Calculated properties

When the reaction Al(acac)* + F* + Sn(acac)2(g) → Al(acac)2* + SnF(acac)(g) at a top Al atom (originally bonded to 5 F) on alpha-AlF₃ (011̄2), 5-fold coordinated site (cell area 1.92 nm²) is calculated with r2SCAN+rVV10 (remark: not checked against measurements; a state may be metastable), the reaction energy of the ligand's uptake is 0.10 eV.

We ran ωB97M-V//ωB97X-D3(BJ) on gaseous VS (name: vanadium monosulfide) (remark: not checked against measurements; a ground state's spin is unsure; spin-contaminated) and found that its EA (adiabatic) is 1.36 eV and its E(neutral) − E(anion) at the anion's equilibrium geometry is 1.41 eV.